hydroxylated rutile SnO2(110), with 4.7 terminal OH and 4.7 bridging OH per nm², reaction O-SnI3* + H2O → O-SnI2(OH)* + HI (co-reactant's ligand exchange; following O-H* + SnI4 → O-SnI3* + HI; the grafted Sn is bonded to one O and one OH of the surface), 1.29 nm² surface cell
functional: r²SCAN+rVV10
remark: sensitive to the slab's thickness
length of the newly formed Sn–O bond in the product: 1.97 Å

hydroxylated α-Al2O3(0001) with 15.3 bridging OH per nm², reaction O-H* + SnCl4 → O-SnCl3* + HCl (first ligand exchange), 1.37 nm² surface cell
functional: r²SCAN+rVV10
length of the newly formed Sn–O bond in the product: 2.00 Å